Cd2UO5 [C2/c, #15]; DFT (r2SCAN); directionally averaged hole effective mass (harmonic mean): 2.287 m_e
Ga3Ra2BaSi3H3 [R3, #146], on the lattice of BaRa2Al3Si3H3; revPBE0; theoretical band-gap energy: 1.7 eV
MnNiCa3O6 [R-3c, #167], -3.6% biaxial strain in the (11-20) plane, other dimensions held; DFT-PBEsol (remark: not the ground state); net magnetic moment μ: 0.5 μB per atom
In5GaAs2Sb4 [Cm], -0.5% biaxial strain in the (010) plane; DFT (r2SCAN); volume: 32 Å3/atom
In2Si2S5O [Cm, #8]; SevenNet-l3i5 (machine-learned potential); incompressibility: 49 GPa
PtSnS4 [P2/m, #10]; DFT (LDA) (remark: doubtful: it relaxed to a cell whose proportions differ from the given one's by over 8%); directionally averaged hole effective mass (harmonic mean): 0.427 m_e
Co3Cr [I4/mmm, #139], -1% biaxial strain in the (001) plane; MEAM (force field); volume: 11 Å3/atom
B7NAs6 [I-4m2, #119]; AK13; directionally averaged hole effective mass (harmonic mean): 0.272 m_e
C7H6ClN3O4S2 [P1], +1.5% biaxial strain in the (001) plane; HSE06+D3 (remark: doubtful: two programs disagree under rVV10); average electron effective mass: 4.76 m_e
CaHF [P4/nmm]; GAM; theoretical band-gap energy: 2.8 eV
baddeleyite-type TiO2 [P21/c], on the lattice of VO2; hybrid DFT (HSE06); theoretical band-gap energy: 3.6 eV [measured: unstrained TiO2 (phase not stated): band gap = 3.2 eV (pure)]
Nb10Ta [C2/m, #12], +1.5% biaxial strain in the (001) plane, other dimensions held; PET-OMat-S (machine-learned potential); E_strain: 9.279 meV per atom; mean in-plane stress σ_∥ (positive = tensile): 5.087 GPa